## hydroxylated alpha-Al2O3 (0001) carrying 15.3 × 10¹⁴ bridging OH/cm², band of the Mo-F stretch of F bonded to Mo (mixed with the bend of OH bonded to two Al; the lower in wavenumber of 2 such; one mode per cell) at the reacting site after the step O-H* + MoF6 → O-MoF5* + HF, 1.4 nm² cell
r2SCAN+rVV10 results
remark: the product may have lower forms; less sure, as it couples to atoms that were held
share of the assigned vibration in the band: 65 %

## β-Si3N4(0001) with 6.0 NH2 and 6.0 NH per nm², band of the bend of NH bonded to two Si (mixed with the Si-N stretch of NH2 bonded to Si; the 3rd highest in wavenumber of 3 such; one mode per cell) at the reacting site after the step N-H* + SiMe2(NMe2)2 → N-SiMe2(NMe2)* + HNMe2, 1.5 nm² cell
r2SCAN+rVV10 results
remark: the product may have lower forms
share of the assigned vibration in the band: 58 %

## amorphous SiO2 with 4.1 OH per nm², band of the rock of CH3 bonded to N (mixed with the rock of CH3 bonded to C; the lower in wavenumber of 2 such; 4 modes per cell) at the reacting site after the step O-H* + O-Hf(NEtMe)3* → (O)2Hf(NEtMe)2* + HNEtMe (earlier: Hf(NEtMe)4 binds at O-H and loses NEtMe as HNEtMe), 1.5 nm² cell
r2SCAN+rVV10 results
remark: one small patch, and a learned potential made the glass; the product may have lower forms
share of the assigned vibration in the band: 50 %

## (0001) surface of GaN with three quarters of the outermost gallium atoms bonded to NH2 and the remainder to NH3, band of the rock of NH3 bonded to Ga (mixed with the wag of NH2 bonded to Ga; the higher in wavenumber of 2 such; 3 modes per cell), 1.0 nm² cell
r2SCAN+rVV10 results
remark: the slab has an unscreened polarization field
share of the assigned vibration in the band: 71 %

## fluorinated hexagonal La2O3(0001), with 15.0 F per nm², band of the skeletal bend at La bonded to five F and three O (mixed with the antisymmetric La-O stretch of O bonded to three La; the higher in wavenumber of 2 such; one mode per cell), 1.2 nm² cell
r2SCAN+rVV10 results
remark: one of several forms of this termination
share of the assigned vibration in the band: 32 %

## H-terminated Si(110) (apart from the reaction site), band of the twist of SiH2 bonded to two Si (mixed with the rock of SiH3 bonded to Si; one mode per cell) at the reacting site before the step Si2H5* → SiH* + SiH4(g) (at two bonded surface atoms (Si-Si2H5 and Si-H)), 1.3 nm² cell
r2SCAN+rVV10 results
share of the assigned vibration in the band: 62 %

## bare monoclinic HfO2(-111), band of the rock of CH3 bonded to N (the highest in wavenumber of 3 such; one mode per cell) at the reacting site after the step SiMe3(NMe2) → SiMe3* + NMe2*, 1.3 nm² cell
r2SCAN+rVV10 results
remark: the product may have lower forms
share of the assigned vibration in the band: 74 %

## Ge(100)-(2×1), with one H on each dimer atom, band of the umbrella of CH3 bonded to C (mixed with the wag of CH2 bonded to C and N; 3 modes per cell) at the reacting site after the step Ge-H* + Hf(NEtMe)4 → Ge-Hf(NEtMe)3* + HNEtMe, 1.3 nm² cell
r2SCAN+rVV10 results
remark: the product may have lower forms
share of the assigned vibration in the band: 61 %